When an O dangling bond (backed by one Si) with F in place of the O near the interface of amorphous SiO2 on monolayer MoS2 (3.4 Å into the amorphous SiO2 from interface 2) is calculated with HSE06+D3(BJ) (remark: one site in one model; not checked against measurements), the passivation reaction energy (negative if exothermic) exchanging atoms with F2 molecules and O2 molecules (Fermi level at mid-gap of monolayer MoS2) is -3.64 eV.